Simulation summary

At the r2SCAN+rVV10 level, a free-standing (110) slab of monoclinic (P21/c) ZrO2 with 8 cation layers (clean surface) (remark: not checked against measurements) shows a distance between cation planes 1 and 2, counting inward from the surface (average of top and bottom faces) of 1.269 Å, a distance between cation planes 2 and 3, counting inward from the surface (average of top and bottom faces) of 2.277 Å, a distance between cation planes 3 and 4, counting inward from the surface (average of top and bottom faces) of 1.438 Å and a distance between cation planes 4 and 5, counting inward from the surface (average of top and bottom faces) of 2.187 Å.
According to r2SCAN+rVV10, a free-standing (-101) film of 8 cation layers cut from monoclinic (P21/c) HfO2 (with 3 H2O taken up on each face per 35 Å² cell) (remark: not checked against measurements; sensitive to the arrangement of H) has a d_1,2 (cation layers numbered from the higher-E_vac surface) of 1.995 Å, a d_2,3 (cation layers numbered from the higher-E_vac surface) of 1.986 Å, a d_3,4 (cation layers numbered from the higher-E_vac surface) of 1.971 Å, a d_4,5 (cation layers numbered from the higher-E_vac surface) of 1.980 Å, a d_5,6 (cation layers numbered from the higher-E_vac surface) of 1.973 Å and a d_6,7 (cation layers numbered from the higher-E_vac surface) of 1.987 Å.
According to r2SCAN+rVV10, a free-standing (001) film of 6 cation layers cut from polar orthorhombic (Pca21) Hf0.5Zr0.5O2 (polar axis c, Hf and Zr in alternate planes, with 2 × (OH⁻ added on the positive face and H⁺ added on the negative face) per 26 Å² cell, faces named by its polarization as cut) (remark: not checked against measurements; the film left that phase as it relaxed, and what it became depends on the search) has a cation layer 1–2 spacing (numbering from the +P face) of 2.631 Å, a cation layer 2–3 spacing (numbering from the +P face) of 2.606 Å, a cation layer 3–4 spacing (numbering from the +P face) of 2.620 Å, a cation layer 4–5 spacing (numbering from the +P face) of 2.606 Å and a cation layer 5–6 spacing (numbering from the +P face) of 2.632 Å.